CsTlWS4 [P21/m]
functional: r2SCAN+rVV10 shifted to the HSE06 gap
static refractive index n(0): 2.36
ε∞: 5.55
589 nm refractive index: 2.55
optical birefringence (λ → ∞): 0.136
birefringence at a wavelength of 589 nm: 0.199
Abbe number: 7.6

GdTlSe4 [P4/nbm]
functional: r2SCAN+rVV10 shifted to the HSE06 gap
static refractive index n(0): 2.90
ε∞: 8.43
589 nm refractive index: 3.34
optical birefringence (λ → ∞): 0.369
birefringence at a wavelength of 589 nm: 0.466
threshold energy for direct absorption of 1 per micrometer: 2.21 eV

Pb4SeBr6 [Imm2]
functional: r2SCAN+rVV10 shifted to the HSE06 gap
static refractive index n(0): 2.49
ε∞: 6.22
589 nm refractive index: 2.68
optical birefringence (λ → ∞): 0.067
birefringence at a wavelength of 589 nm: 0.066
threshold energy for direct absorption of 1 per micrometer: 2.82 eV

C8H4O4Sn [C2]
functional: r2SCAN+rVV10 shifted to the HSE06 gap
static refractive index n(0): 1.90
ε∞: 3.61
589 nm refractive index: 1.97
optical birefringence (λ → ∞): 0.215
birefringence at a wavelength of 589 nm: 0.251
Abbe number: 18

Cu6BiO8 [Fm-3m]
functional: r2SCAN shifted to the HSE06 gap
static refractive index n(0): 2.90
ε∞: 8.39
589 nm refractive index: 2.58
threshold energy for direct absorption of 1 per micrometer: 1.28 eV
calculated blueshift of the absorption onset from the bandgap: 0.65 eV
threshold energy for direct absorption of 10 per micrometer: 1.33 eV

RuRb2O2F4 [C2/m]
functional: r2SCAN shifted to the HSE06 gap
static refractive index n(0): 1.81
ε∞: 3.29
589 nm refractive index: 1.87
optical birefringence (λ → ∞): 0.596
birefringence at a wavelength of 589 nm: 0.689
Abbe number: 18

cubic double perovskite WMnSr2O6
functional: r2SCAN+U shifted to the HSE06 gap
static refractive index n(0): 2.10
ε∞: 4.40
589 nm refractive index: 2.17
Abbe number: 18
threshold energy for direct absorption of 1 per micrometer: 2.94 eV
calculated blueshift of the absorption onset from the bandgap: 0.18 eV

C15H8BrCl2FO [Pc]
functional: r2SCAN+rVV10 shifted to the HSE06 gap
static refractive index n(0): 1.86
ε∞: 3.46
589 nm refractive index: 1.96
optical birefringence (λ → ∞): 0.205
birefringence at a wavelength of 589 nm: 0.322
Abbe number: 9.8

C9H4S4 [C2/c]
functional: r2SCAN+rVV10 shifted to the HSE06 gap
static refractive index n(0): 2.14
ε∞: 4.58
589 nm refractive index: 2.32
optical birefringence (λ → ∞): 0.490
birefringence at a wavelength of 589 nm: 0.657
threshold energy for direct absorption of 1 per micrometer: 2.71 eV

C12H15Br3 [P-1]
functional: r2SCAN+rVV10 shifted to the HSE06 gap
static refractive index n(0): 1.83
ε∞: 3.35
589 nm refractive index: 1.88
optical birefringence (λ → ∞): 0.162
birefringence at a wavelength of 589 nm: 0.200
Abbe number: 20

K3Mg2SnCl9 [P-3m1]
functional: r2SCAN+rVV10 shifted to the HSE06 gap
static refractive index n(0): 1.76
ε∞: 3.08
589 nm refractive index: 1.80
optical birefringence (λ → ∞): 0.027
birefringence at a wavelength of 589 nm: 0.028
Abbe number: 25

tetragonal NaTaO3 [P4/mbm]
functional: r2SCAN shifted to the HSE06 gap
static refractive index n(0): 2.07
ε∞: 4.27
589 nm refractive index: 2.13
optical birefringence (λ → ∞): 0.004
birefringence at a wavelength of 589 nm: 0.004
Abbe number: 24